At the ωB97M-V/SMD//B3LYP-D4 level, the aqueous cleavage of the Si-O bond of Si(CH3)(OCH3)(CH2OC(O)(C(CH3)(=CH2)))-OCH3 by OH⁻ (3 additional explicit water molecules, 1 M etchant, associative mechanism) (remark: this method missed its lab check) shows a free energy of the pre-reaction complex with respect to the isolated reactants at 25 °C of 30.3 kJ mol⁻¹, a G_rel of the 1st TS (forming Si–O bond, 25 °C, zero at separated reactants) of 54.9 kJ mol⁻¹, a Gibbs free energy of the intermediate (adduct) relative to the separated reactants at 25 °C of 22.5 kJ mol⁻¹, a relative free energy of TS2 at 25 °C (Si-O cleavage, separated reactants taken as zero) of 44.9 kJ mol⁻¹ and a G_rel of the product complex (25 °C, reference: infinitely separated reactants) of -14.7 kJ mol⁻¹.

At the r2SCAN+rVV10 level, the etch step *In + *OH + HF(g) + HF(g) → *In-F + HF(g) + H2O(g) (HF turning OH into H2O, with a second HF as the proton's relay, with its F going to In) on a-InGaZnO4, surface OH number density = 6.9 per nm² (1.16 nm² surface cell) (remark: one patch of a glass that a learned potential made; the saddle covers only a later part of the step; the surface is metastable, as it has a lower form) shows a q_TS(In) of the reacting atom (Bader) of 2.00 e, a q_TS(Zn) of the reacting atom (Bader) of 1.33 e and a q_TS(O) of the reacting atom (Bader) of -1.26 e.

According to PBE0-D3(BJ) on r2SCAN+rVV10 geometries, the reaction Si-O + CH3OH → Si-OCH3 + H-O of one molecule with one Si-O bond in amorphous SiO2 (at one 1.63 Å bond picked as typical, with the attacked Si bonded to 4 O, and the leaving O to 2 Si at an angle of 126° to the bond) (remark: barely checked against measurements; a learned potential made the glass; probably about 0.2 eV too low, to judge by coupled cluster on molecules; the highest of 2 saddles) has a reaction barrier measured from the free molecule and the empty glass of 1.38 eV and a barrier height from the molecule's lowest-energy configuration adjacent to the bond of 1.18 eV.

According to r2SCAN+rVV10, the reaction Et2S2 → C2H5S* + C2H5S* (Et2S2 = diethyl disulfide) on W (110), bare (1.13 nm² supercell) (remark: not checked against measurements) has a reaction energy with the products still adsorbed and the surface annealed, referenced to the separated reactants of -5.51 eV.